crystal  symmetry  functional  remark  result
Ga₄AlN₅  No. 82  GGA-PBEsol  -  harmonic average of the effective mass of holes over crystal directions 0.428 m_0; Voigt–Reuss–Hill shear modulus 107.9 GPa; aggregate Young's modulus Y (VRH) 272.4 GPa; elastic tensor component C11 307.5 GPa; elastic tensor component C12 115.6 GPa
diphosphorus trisulfide  No. 2  LDA  -  harmonic average of the effective mass of holes over crystal directions 1.077 m_0
SnPbSe4O12  P-1  PBEsol+D3(BJ)  -  harmonic average of the effective mass of holes over crystal directions 2.631 m_0; mixing energy relative to SnSe₂O₆ and PbSe₂O₆ in the P21/c structure 0.326 meV/atom
BaAu₂O₂  No. 141  GGA-PBEsol  -  harmonic average of the effective mass of holes over crystal directions 0.358 m_0; Voigt–Reuss–Hill shear modulus 9.43 GPa; aggregate Young's modulus Y (VRH) 27.07 GPa; elastic tensor component C11 90.07 GPa; elastic tensor component C12 35.31 GPa; elastic tensor component C13 69.89 GPa
CaPb2I6  C2/m  MS0  -  harmonic average of the effective mass of holes over crystal directions 0.767 m_0
Na2Ta2SeS3  P3m1  r²SCAN  -  harmonic average of the effective mass of holes over crystal directions 0.617 m_0
Cd₄HgTe₅  No. 44  r²SCAN  -  harmonic average of the effective mass of holes over crystal directions 0.188 m_0
silver metaborate  No. 15  r2SCAN+rVV10  -  harmonic average of the effective mass of holes over crystal directions 1.921 m_0; total energy with respect to the C2/m structure -3.25 meV/atom
GaAl5Sb5As  Cm  r²SCAN  -  harmonic average of the effective mass of holes over crystal directions 0.189 m_0
SrCd₂O₃  No. 71  r²SCAN  -  harmonic average of the effective mass of holes over crystal directions 1.093 m_0
Ba4Po3S  Pm-3m  PBEsol+SOC  -  harmonic average of the effective mass of holes over crystal directions 0.204 m_0
KInO₂  No. 194  AM05  doubtful  harmonic average of the effective mass of holes over crystal directions 1.730 m_0
NaLiBe₂P₂  No. 164  GGA-PBEsol  -  harmonic average of the effective mass of holes over crystal directions 0.448 m_0; Voigt–Reuss–Hill shear modulus 42.86 GPa; aggregate Young's modulus Y (VRH) 102.1 GPa; elastic tensor component C11 198.3 GPa; elastic tensor component C12 45.41 GPa
YSc2InN4  Pmmm  TASK  doubtful  harmonic average of the effective mass of holes over crystal directions 0.573 m_0
Au2AlGaS4  I-4  r²SCAN  -  harmonic average of the effective mass of holes over crystal directions 0.474 m_0
zirconium tungstate  No. 164  MS-B86bl  -  harmonic average of the effective mass of holes over crystal directions 4.266 m_0
CaB₂S₄  No. 66  N12  doubtful  harmonic average of the effective mass of holes over crystal directions 0.661 m_0
Cu₂CdCl₄  No. 111  r²SCAN  -  harmonic average of the effective mass of holes over crystal directions 1.866 m_0
FrCsPb₂F₆  No. 225  r²SCAN  -  harmonic average of the effective mass of holes over crystal directions 0.363 m_0; highest Γ-point phonon frequency of the simulation cell 425.7 cm-1
MgZnSn₂Se₃Te  No. 8  GGA-PBEsol  -  harmonic average of the effective mass of holes over crystal directions 0.211 m_0; Voigt–Reuss–Hill shear modulus 14.82 GPa; aggregate Young's modulus Y (VRH) 37.57 GPa; highest Γ-point phonon frequency of the simulation cell 239.1 cm-1; Poisson's ratio (Hill) 0.268; polycrystalline longitudinal sound velocity 2.939 km/s
Ga₂AlBN₄  No. 111  LDA  -  harmonic average of the effective mass of holes over crystal directions 0.643 m_0; Voigt–Reuss–Hill shear modulus 147.5 GPa; aggregate Young's modulus Y (VRH) 367.0 GPa; elastic tensor component C11 376.6 GPa; elastic tensor component C12 170.0 GPa
CuSCO3F3  R-3  HSE06+D3(BJ)  -  harmonic average of the effective mass of holes over crystal directions 5.193 m_0; highest Γ-point phonon frequency of the simulation cell 1236 cm-1
Ta₃Mn₃Ir₃Al₂Tl  No. 44  HSE  -  harmonic average of the effective mass of holes over crystal directions 0.419 m_0; highest Γ-point phonon frequency of the simulation cell 329.9 cm-1; mixing energy relative to TaMnIrAl and TaMnIrTl in the F4̄3m structure 7.777 meV/atom
KTlSe3  Cmc21  TPSS  -  harmonic average of the effective mass of holes over crystal directions 0.932 m_0
Ba₆MgZnS₈  No. 155  r2SCAN+rVV10  -  harmonic average of the effective mass of holes over crystal directions 0.733 m_0
YLiO2  P63/mmc  LDA  -  harmonic average of the effective mass of holes over crystal directions 1.310 m_0
Sn₂Cl₃Br  No. 63  LDA  -  harmonic average of the effective mass of holes over crystal directions 1.368 m_0
BaPdO₃  No. 148  mTASK  -  harmonic average of the effective mass of holes over crystal directions 2.853 m_0
In₄Al₃As₂P₅  No. 160  r²SCAN  -  harmonic average of the effective mass of holes over crystal directions 0.254 m_0
BeMg₃S₄  No. 215  r2SCAN+D4  -  harmonic average of the effective mass of holes over crystal directions 0.755 m_0; highest Γ-point phonon frequency of the simulation cell 470.4 cm-1
AuSbO₂  No. 11  OFR2  -  harmonic average of the effective mass of holes over crystal directions 1.545 m_0
RbKScF₅  No. 47  TM  doubtful  harmonic average of the effective mass of holes over crystal directions 4.018 m_0